Calculated properties

Calculations on Co2GaGe (Fm-3m, #225) (lattice parameters set to Co2AlGe values) with r²SCAN yield a mean distance to the nearest neighbour of 2.461 Å and a mean distance from the Ga site to its 8 nearest neighbours of 2.461 Å.

Calculations on TiSn2PtS8 (Cm) (on the lattice of TiSn2PtSe8) with r²SCAN+rVV10 yield a mean distance to the nearest neighbour of 2.490 Å and a mean distance from the S site to its 3 nearest neighbours of 2.544 Å.

With HSE, we obtain for Al3Ge2O14Sr3Ta (P321, #150) (lattice parameters set to Sr3Ga3Ge2TaO14 values) a mean distance to the nearest neighbour of 1.875 Å and a mean distance from the Al site to its 4 nearest neighbours of 1.784 Å.

Calculations on Pt4S5Te3 (Pm, #6) (+3% shear deformation between [100] and [010]) with r²SCAN+D3(BJ) yield a mean distance to the nearest neighbour of 2.461 Å, a shortest distance from Te to its first shell of neighbours of 2.614 Å and a longest distance from Te to its first shell of neighbours of 2.647 Å.

With r²SCAN, we obtain for W2NbGe2 (P4/mbm) (on the lattice of Hf2NbGe2) a mean distance to the nearest neighbour of 2.683 Å and a mean distance from the W site to its 6 nearest neighbours of 2.747 Å.

With HSE, we obtain for WZ indium monophosphide (+0.75% shear deformation between [0001] and [1-100]) a mean distance to the nearest neighbour of 2.551 Å, a shortest distance from P to its first shell of neighbours of 2.550 Å and a longest distance from P to its first shell of neighbours of 2.560 Å.

Calculations on FeSc2V3 (P6_3/mmc, #194) (lattice parameters set to Sc2Mn3Fe values) with GGA-PBEsol yield a mean distance to the nearest neighbour of 2.522 Å and a mean distance from the V site to its 6 nearest neighbours of 2.404 Å.

Calculations on N2TiZr (C2, #5) (-4.5% (010) biaxial strain, out-of-plane dimension fixed) with r²SCAN yield a mean distance to the nearest neighbour of 2.084 Å, a shortest distance from Ti to its first shell of neighbours of 2.043 Å and a longest distance from Ti to its first shell of neighbours of 2.209 Å.